Calculated properties

At the r²SCAN level, triclinic CrSe6V3 [P-1, No. 2] shows an avg. Bader vol. (Cr) of 10.9 Å³, an avg. Bader vol. (V) of 10.5 Å³ and an avg. Bader vol. (Se) of 27.0 Å³.